Simulation summary

We ran HSE06 hybrid DFT on Rb$_2$MoI$_4$Br$_2$ (I4/mmm, tetragonal) and found that its maximum spin magnetic moment on a single atom is 1.913 μB.